When scandium lead niobium oxide (ScPb2NbO6) (Amm2) is calculated with PET-OMAD-S (machine-learned potential), the volume is 13.7 Å³ per atom.